First-principles data

We ran GGA-PBEsol on ScAl$_{2}$InN$_{4}$ (R$\bar{3}$m, #166) and found that its enthalpy of mixing ΔH$_{mix}$ from the R$\bar{3}$m end members Sc$_{3}$InN$_{4}$ and Al$_{3}$InN$_{4}$ is 26.51 meV/atom.
When ScAl$_{5}$In$_{2}$N$_{8}$ (P2/m, #10) is calculated with GGA-PBEsol, the enthalpy of mixing ΔH$_{mix}$ from the R$\bar{3}$m end members Sc$_{3}$InN$_{4}$ and Al$_{3}$InN$_{4}$ is 25.02 meV/atom.